| formula | case | method | remark | dopant or impurity segregation energy, bulk Mo substitutional site as zero (negative if trapped) [eV] |
|---|---|---|---|---|
| Si segregant at the Σ3 (111)[1-10] STGB in bcc Mo | most stable interstitial site, one solute atom per 0.69 nm² | r²SCAN | this method missed its lab check | -0.72 |